First-principles data

monoclinic C₆H₄N₂O₄ (P2₁/c, No. 14), at p = 1.5 GPa
functional: SCAN+rVV10
effective mass of electrons: 2.37 m₀

K2TeCl4Br2 (I4/mmm)
functional: DFT (r2SCAN)
effective mass of electrons: 0.51 m₀

KYIn2Cl6 (R3), +1.5% shear strain between [1-100] and [0001]
functional: hybrid DFT (HSE06)
remark: doubtful
effective mass of electrons: 0.89 m₀

monoclinic HfPt₂S₆ (hafnium platinum sulfide) (C2/m, No. 12)
functional: r2SCAN+D3(BJ)
effective mass of electrons: 0.61 m₀

alpha-nitrogen (Pa3̄, No. 205)
functional: DFT (LDA)
effective mass of electrons: 1.47 m₀

wakefieldite (yttrium orthovanadate)
functional: SCAN+rVV10
effective mass of electrons: 1.15 m₀

monoclinic Ga₂Si₂O₇ (C2/m, No. 12)
functional: DFT (r2SCAN)
effective mass of electrons: 0.40 m₀

hexagonal SrHOF (P6₃mc, No. 186), under +1.5% shear between [11̄00] and [112̄0]
functional: WC
effective mass of electrons: 0.48 m₀

tetragonal Na₂AlH₅ (sodium aluminum hydride) (P4/mmm, No. 123), +3.6% (110) biaxial strain
functional: DFT (r2SCAN)
effective mass of electrons: 0.45 m₀

tetragonal Sr₂Sc₂O₅ (strontium scandium oxide) (P4/mmm, No. 123), under uniaxial strain of -1% in the [100] direction
functional: SCAN+rVV10
effective mass of electrons: 0.75 m₀

monoclinic CuNCO (P2₁/m, No. 11), -1.5% (001) biaxial strain
functional: HSE06+D3
effective mass of electrons: 1.14 m₀

β-lead monoxide, at p = 4 GPa
functional: GLLB-SC
effective mass of electrons: 0.30 m₀

hexagonal W₂MoSe₆ (tungsten molybdenum selenide) (P6̄m2, No. 187), at p = 1 GPa
functional: mTASK
effective mass of electrons: 0.72 m₀

trigonal Bi₂GeN₂O₂ (P3̄m1, No. 164)
functional: SCAN
effective mass of electrons: 0.41 m₀

rhombohedral GaBN₂ (R3m, No. 160)
functional: SCAN
effective mass of electrons: 0.43 m₀

trigonal ScAl₆GaAs₈ (scandium aluminum gallium arsenide) (P3m1, No. 156)
functional: hybrid DFT (HSE06)
remark: doubtful
effective mass of electrons: 2.45 m₀